MACE-MPA-0 (machine-learned potential) predicts that Ba2FeGa (space group R3m, No. 160) has a heat of formation of 0.01 eV per atom.

WC predicts that TiMoSi4 (space group P4/mmm, No. 123) has a heat of formation of -0.52 eV per atom.

PET-OMat-S (machine-learned potential) gives Li3AgBr3I (space group Cm, No. 8) a heat of formation of -1.31 eV per atom.

DFT (PBEsol) gives Pb4SnTe5 (space group Immm, No. 71) a heat of formation of -0.36 eV per atom.

MACE-MPA-0+D3(BJ) (machine-learned potential) predicts that Sc2Br4ICl (space group Cm, No. 8) has a heat of formation of -2.01 eV per atom.

DFT-LDA predicts that Mg2CdSc6Hg3 (space group Cmmm, No. 65) (remark: doubtful: it includes the strain energy of another functional's geometry) has a heat of formation of -0.38 eV per atom.

GAM gives Sr2WO5 (space group C2/c) (remark: doubtful) a heat of formation of -2.28 eV per atom.

DFT (PBEsol) predicts that Y4GaN5 (space group Immm, No. 71) has a heat of formation of -1.41 eV per atom.

r²SCAN+rVV10 gives NaAgIn2S4 (space group I-4) a heat of formation of -0.85 eV per atom.

HSE06 hybrid DFT predicts that SnZrCl6 (space group R-3, No. 148) has a heat of formation of -1.61 eV per atom.

MS0 predicts that CuAg3Br4 (space group P-43m, No. 215) has a heat of formation of -0.33 eV per atom.

DFT-LDA predicts that CaAg2In (space group Fm-3m) has a heat of formation of -0.34 eV per atom.

HSE06 hybrid DFT predicts that Fr3CsBr4Cl4 (space group Amm2, No. 38) has a heat of formation of -1.42 eV per atom.

MACE-MPA-0 (machine-learned potential) predicts that Ti3N (space group Cmmm, No. 65) has a heat of formation of -0.98 eV per atom.

HSE06 hybrid DFT gives Zr3TeSe2 (space group R32, No. 155) a heat of formation of -1.37 eV per atom.

WC gives PtCu (space group Pm-3m, No. 221) a heat of formation of -0.08 eV per atom.